First-principles data

DFT (r2SCAN) gives Ag5Zn6 in Immm an elastic modulus c44 of 31.4 GPa, an elastic modulus c55 of 36.8 GPa and an elastic modulus c66 of 28.7 GPa.
r²SCAN+U gives rhombohedral FeO24P6Ti3V2 in R3 an elastic modulus c15 of -1.7 GPa.
DFT (r2SCAN) gives monoclinic AsBaO5Sc in C2/c (remark: elastically unstable) an elastic modulus c11 of 152 GPa, an elastic modulus c12 of 47.3 GPa, an elastic modulus c13 of 47.6 GPa, an elastic modulus c22 of 213 GPa, an elastic modulus c23 of 67.9 GPa and an elastic modulus c33 of 168 GPa.
r²SCAN+rVV10 predicts that monoclinic AgTe in C2/m has an elastic modulus c46 of 0.5 GPa.
DFT (r2SCAN) predicts that cubic GaInV6 in Pm-3 has an elastic modulus c11 of 216 GPa, an elastic modulus c12 of 74.3 GPa and an elastic modulus c44 of 55.4 GPa.
r²SCAN+rVV10 predicts that monoclinic BiCrIn2S6 in P2_1/m has an elastic modulus c11 of 58.4 GPa, an elastic modulus c12 of 15.6 GPa, an elastic modulus c13 of 9.5 GPa, an elastic modulus c22 of 86.2 GPa, an elastic modulus c23 of 20.0 GPa and an elastic modulus c33 of 52.3 GPa.
DFT (r2SCAN) gives triclinic Bi25O38 in P1 an elastic modulus c11 of 73.0 GPa, an elastic modulus c12 of 24.8 GPa, an elastic modulus c13 of 28.5 GPa, an elastic modulus c22 of 76.8 GPa, an elastic modulus c23 of 17.6 GPa and an elastic modulus c33 of 75.6 GPa.
r²SCAN+U gives rhombohedral Ca3Fe2O18Se6 in R-3c an elastic modulus c11 of 118 GPa, an elastic modulus c12 of 44.0 GPa, an elastic modulus c13 of 41.0 GPa, an elastic modulus c33 of 60.5 GPa, an elastic modulus c44 of 35.0 GPa and an elastic modulus c14 of 8.4 GPa.
DFT (r2SCAN) gives tetragonal CuMgP in P4/nmm an elastic modulus c11 of 190 GPa, an elastic modulus c12 of 25.4 GPa, an elastic modulus c13 of 74.9 GPa, an elastic modulus c33 of 171 GPa, an elastic modulus c44 of 66.0 GPa and an elastic modulus c66 of 20.3 GPa.
r²SCAN+rVV10 gives triclinic C12H12Cl2CuN4O10 in P-1 an elastic modulus c11 of 17.4 GPa, an elastic modulus c12 of 12.2 GPa, an elastic modulus c13 of 14.1 GPa, an elastic modulus c22 of 33.1 GPa, an elastic modulus c23 of 20.3 GPa and an elastic modulus c33 of 34.7 GPa.
r²SCAN+rVV10 gives trigonal S5TeTi3 in P3m1 an elastic modulus c11 of 133 GPa, an elastic modulus c12 of 30.9 GPa, an elastic modulus c13 of 10.8 GPa, an elastic modulus c33 of 43.2 GPa, an elastic modulus c44 of 12.6 GPa and an elastic modulus c14 of -3.7 GPa.
r²SCAN+rVV10 predicts that monoclinic La4SiTe3 in P2/c has an elastic modulus c44 of 48.8 GPa, an elastic modulus c55 of 49.1 GPa, an elastic modulus c66 of 33.0 GPa, an elastic modulus c15 of -22.1 GPa, an elastic modulus c25 of 21.1 GPa and an elastic modulus c35 of -0.5 GPa.
DFT (r2SCAN) predicts that monoclinic C2CoNb4S4 in P2/m has an elastic modulus c44 of 80.0 GPa, an elastic modulus c55 of 77.9 GPa, an elastic modulus c66 of 104 GPa, an elastic modulus c15 of 9.7 GPa, an elastic modulus c25 of -15.8 GPa and an elastic modulus c35 of -12.8 GPa.
DFT (r2SCAN) predicts that monoclinic Ca2Sn2Zn in C2/m has an elastic modulus c46 of 1.0 GPa.
r²SCAN+U gives triclinic CoMoO3(SeO3)·H2O in P-1 an elastic modulus c11 of 120 GPa, an elastic modulus c12 of 42.2 GPa, an elastic modulus c13 of 46.7 GPa, an elastic modulus c22 of 98.9 GPa, an elastic modulus c23 of 44.5 GPa and an elastic modulus c33 of 114 GPa.
DFT (r2SCAN) gives orthorhombic AsRhY2 in Amm2 an elastic modulus c44 of 40.2 GPa, an elastic modulus c55 of 62.6 GPa and an elastic modulus c66 of 60.9 GPa.
DFT (r2SCAN) predicts that orthorhombic CaSc2Se3 in Immm has an elastic modulus c11 of 131 GPa, an elastic modulus c12 of 23.0 GPa, an elastic modulus c13 of 69.8 GPa, an elastic modulus c22 of 170 GPa, an elastic modulus c23 of 22.9 GPa and an elastic modulus c33 of 135 GPa.
DFT (r2SCAN) gives tetragonal HfIr2SrTi in I-4m2 an elastic modulus c11 of 146 GPa, an elastic modulus c12 of 131 GPa, an elastic modulus c13 of 93.6 GPa, an elastic modulus c33 of 170 GPa, an elastic modulus c44 of 31.5 GPa and an elastic modulus c66 of 44.7 GPa.
DFT (r2SCAN) predicts that trigonal Au2LaMgZn2 in P-3m1 has an elastic modulus c11 of 146 GPa, an elastic modulus c12 of 80.0 GPa, an elastic modulus c13 of 57.6 GPa, an elastic modulus c33 of 102 GPa, an elastic modulus c44 of 4.7 GPa and an elastic modulus c14 of 1.9 GPa.
r²SCAN+U predicts that Co3TeO6 in R3 has an elastic modulus c15 of 0.2 GPa.
r²SCAN+rVV10 predicts that monoclinic C6H6N4 in P2_1/c has an elastic modulus c44 of 14.1 GPa, an elastic modulus c55 of 19.4 GPa, an elastic modulus c66 of 14.7 GPa, an elastic modulus c15 of 18.8 GPa, an elastic modulus c25 of 10.1 GPa and an elastic modulus c35 of 15.0 GPa.
DFT (r2SCAN) gives rhombohedral MgO6Rh2Ru in R3 an elastic modulus c11 of 307 GPa, an elastic modulus c12 of 168 GPa, an elastic modulus c13 of 177 GPa, an elastic modulus c33 of 279 GPa, an elastic modulus c44 of 127 GPa and an elastic modulus c14 of -15.7 GPa.
DFT (r2SCAN) predicts that monoclinic Au3Si2Y in C2/m (remark: elastically unstable) has an elastic modulus c46 of 7.9 GPa.
DFT (r2SCAN) gives monoclinic CuSe2Y in P2/m an elastic modulus c44 of 39.1 GPa, an elastic modulus c55 of 18.4 GPa, an elastic modulus c66 of 24.2 GPa, an elastic modulus c15 of 6.3 GPa, an elastic modulus c25 of 8.0 GPa and an elastic modulus c35 of -2.9 GPa.
DFT (r2SCAN) predicts that orthorhombic Cu2MgSe4Sn in Pmn2_1 has an elastic modulus c11 of 91.4 GPa, an elastic modulus c12 of 45.6 GPa, an elastic modulus c13 of 35.9 GPa, an elastic modulus c22 of 89.0 GPa, an elastic modulus c23 of 38.4 GPa and an elastic modulus c33 of 108 GPa.
DFT (r2SCAN) gives TaRhPt2 in Amm2 an elastic modulus c44 of 135 GPa, an elastic modulus c55 of 90.1 GPa and an elastic modulus c66 of 89.1 GPa.
DFT (r2SCAN) gives Sr2Zn2Ga3 in C2/m an elastic modulus c11 of 76.5 GPa, an elastic modulus c12 of 16.6 GPa, an elastic modulus c13 of 22.7 GPa, an elastic modulus c22 of 101 GPa, an elastic modulus c23 of 24.5 GPa and an elastic modulus c33 of 88.9 GPa.
r²SCAN+rVV10 gives monoclinic C13H9CoNO5 in C2/c an elastic modulus c44 of 6.5 GPa, an elastic modulus c55 of 20.7 GPa, an elastic modulus c66 of 7.7 GPa, an elastic modulus c15 of 32.6 GPa, an elastic modulus c25 of 10.1 GPa and an elastic modulus c35 of 9.9 GPa.
DFT (r2SCAN) gives syngenite K2Ca(SO4)2·H2O an elastic modulus c44 of 21.2 GPa, an elastic modulus c55 of 10.7 GPa, an elastic modulus c66 of 19.1 GPa, an elastic modulus c15 of 0.0 GPa, an elastic modulus c25 of -0.4 GPa and an elastic modulus c35 of -4.6 GPa.
r²SCAN+rVV10 predicts that triclinic C11H11N3S2 in P-1 has an elastic modulus c24 of -6.2 GPa, an elastic modulus c25 of 0.1 GPa, an elastic modulus c26 of 1.8 GPa, an elastic modulus c34 of -4.4 GPa, an elastic modulus c35 of 5.9 GPa and an elastic modulus c36 of -2.7 GPa.
DFT (r2SCAN) gives orthorhombic Bi2CuKS4 in Cmc2_1 an elastic modulus c44 of 16.8 GPa, an elastic modulus c55 of 17.3 GPa and an elastic modulus c66 of 27.2 GPa.
DFT (r2SCAN) predicts that monoclinic AgAu2Cu2Pd2 in C2/m has an elastic modulus c11 of 220 GPa, an elastic modulus c12 of 128 GPa, an elastic modulus c13 of 117 GPa, an elastic modulus c22 of 195 GPa, an elastic modulus c23 of 146 GPa and an elastic modulus c33 of 200 GPa.